formula	space group	theory	remark	result
SrMg$_{2}$As$_{2}$	P$\bar{3}$m1	ensemble Monte Carlo (on r2SCAN's valleys corrected by HSE06)	-	maximum of the electron velocity–field curve 1.14 10⁷ cm/s; field E at which electron v$_{d}$ reaches 90% of v$_{max}$ 91 kV/cm; electron drift mobility in the field direction from Monte Carlo simulation 150 cm² V⁻¹ s⁻¹; electron ⟨E⟩ at 100 kV/cm 0.152 eV; mean electron velocity over the first 50 nm of travel (E = 100 kV/cm) 1.06 10⁷ cm/s; drift velocity of electrons in an electric field of 100 kV/cm 1.08 10⁷ cm/s
Cd3BeTe4	P-43m	HSEsol	-	total (electronic + ionic) dielectric constant 9.7
ZnAuGaS3	P1	r2SCAN+rVV10	-	volume per atom 20.5 Å^3/atom
vanadium(III) sulphate (V$_{2}$(SO$_{4}$)$_{3}$)	P2$_{1}$/c	r2SCAN+U	without scattering by spins	lattice thermal conductivity along the most conductive direction at 300 K (BTE, r2SCAN+U) 1.86 W/(m K)
Hf$_{2}$Zr$_{2}$O	Cmce	DFT (r2SCAN)	-	theoretical density 9.86 g/cm^3; energy relative to the most stable decomposition products 15 meV/atom; cohesive energy E$_{c}$ 6.59 eV atom⁻¹; N(E$_{F}$) 0.468 per eV per atom
TaW$_{7}$	P4/mmm	r2SCAN+rVV10	-	heat of formation -0.06 eV atom⁻¹
MgBeSe2	I-42d	DFT (r2SCAN)	-	net magnetic moment μ 0.00 μ_B/atom
KAuTe	P6$_{3}$/mmc	DFT (r2SCAN)	only rough, in a semimetal	plasma frequency anisotropy ω$_{p}$,mid/ω$_{p}$,max along the principal axes 1
AuAsO$_{4}$	C2/c	DFT (r2SCAN)	-	electronic contribution to the dielectric constant from r2SCAN 4.13
dinickel nitride (Ni$_{2}$N)	P4/mmm	r2SCAN+rVV10	-	theoretical density 7.86 g/cm^3; energy relative to the most stable decomposition products 68 meV/atom; cohesive energy E$_{c}$ 4.82 eV atom⁻¹; N(E$_{F}$) 0.66 per eV per atom
GaAl3P4	P-43m	hybrid DFT (HSE06)	-	calculated minimum direct band gap 2.31 eV; theoretical density 2.78 g/cm^3; energy relative to the most stable decomposition products 3 meV/atom
ZrTi$_{3}$Al$_{4}$	P4/mmm	DFT (r2SCAN)	the magnetic order is undecided	net magnetic moment μ 0.00 μ_B/atom
Li$_{4}$SnSe$_{4}$	Pnma	r2SCAN+rVV10	without LO-TO splitting	maximum zone-center phonon frequency (no LO-TO splitting) 428 cm^-1
Cu$_{5}$Zn$_{2}$Ge	Pm	DFT (r2SCAN)	-	heat of formation -0.03 eV atom⁻¹
indium titanate (In$_{2}$TiO$_{5}$)	Pnma	r2SCAN, from the elastic constants	-	longitudinal sound velocity v$_{l}$ (polycrystalline average) 6.84 km s⁻¹; shear-wave speed in the polycrystal 3.61 km s⁻¹; Θ$_{D}$ (elastic) 526 K
KY(TeO3)2	Pnma	hybrid DFT (HSE06)	-	calculated E$_{gap}$ 4.23 eV
chromium orthovanadate (CrVO$_{4}$)	C2/m	r2SCAN+U	-	net magnetic moment μ 0.50 μ_B/atom
(101)-oriented Ca$_{3}$PtZn$_{2}$ surface	Pnma	DFT (r2SCAN)	-	surface energy 0.54 J/m2
AgCuCdSnSe4	I-4	r2SCAN+rVV10	-	volume per atom 25.8 Å^3/atom
YBiV2O8	I-4m2	DFT (r2SCAN)	-	net magnetic moment μ 0.00 μ_B/atom
FeCo$_{3}$	Fm$\bar{3}$m	r2SCAN+DMFT at 600 K with a fixed double counting	-	DMFT-calculated visible light transmission (VLT) through a 10 nm metal layer 20 %; E$_{g}$ from paramagnetic DMFT optics 0.0 eV; ratio of DMFT to DFT optical spectral weight up to 0.5 eV 65 %; DMFT absorption coefficient at 5000 nm 42.8 per μm; reflectance at a wavelength of 5000 nm from dynamical mean-field theory 90 %; α$_{sol}$ (flat surface, DMFT) 27.7 %
Mg$_{3}$FeO$_{4}$	C2/m	HSE06, on the structure from r2SCAN+U	-	high-frequency dielectric constant ε$_{∞}$ 3.37
BaIn$_{2}$Sb$_{4}$	Pnma	AMSET without the carriers' screening of phonons (r2SCAN's bands fitted to HSE06's, with spin-orbit coupling)	-	AMSET-calculated hole mobility μ$_{h}$ at 600 K 49 cm² V⁻¹ s⁻¹; AMSET-calculated p-type power factor maximized over carrier concentration at 600 K 5.1 μW/(cm K²); p-type Seebeck coefficient S (10¹⁹ cm⁻³, 600 K, AMSET) 249 uV/K; maximum p-type thermoelectric figure of merit at 600 K (assumed κ$_{L}$) 0.25; hole mobility μ$_{h}$ at 600 K along the second-highest-mobility axis (AMSET) 52 cm² V⁻¹ s⁻¹; hole POP scattering rate at 600 K (undoped crystal) 69.1 per ps
CdBeS$_{2}$	Pna2$_{1}$	full matrix elements in PBEsol, on HSE06's bands	-	μ$_{h}$ from full matrix elements 36 cm² V⁻¹ s⁻¹